Task: estimate the r²SCAN+SOC result for a neutral Ge vacancy in Sc3ZnAl3Ge2 in P31m (27-atom cell, from the pure elements) (remark: doubtful: it includes the strain energy of another functional's geometry).
Answer: energy of formation 2.4 eV

Q: What does PBEsol give for a neutral Zr-site vacancy (VZr) (14-fold site) in Zr$_{6}$FeSi$_{2}$ in #157 (27-atom cell, from the pure elements)?
A: The energy of formation is 2.9 eV.

Q: What does r²SCAN give for a neutral Ti-site vacancy (VTi) (next to 6 Au, 6 Ti and 2 Zr) in ordered Zr$_{0.25}$Ti$_{0.75}$Au in #99 (32-atom cell, from the pure elements)?
A: The energy of formation is 2.7 eV.

Task: estimate the HSE06 result for a neutral C-site vacancy (VC) in Sc$_{3}$C in #166 (36-atom cell, Sc-rich) (remark: doubtful: it includes the strain energy of another functional's geometry).
Answer: energy of formation 0.2 eV